compound & space group & functional & n-type zT_max at 900 K with κ_lat extrapolated from 300 K \\
\hline
Cd4ZnSe5 & R3m & derived from AMSET without the carriers' screening of phonons (r²SCAN's bands fitted to HSE06's, with spin-orbit coupling), and from the phonons' Boltzmann equation (r²SCAN+rVV10) & 0.355 \\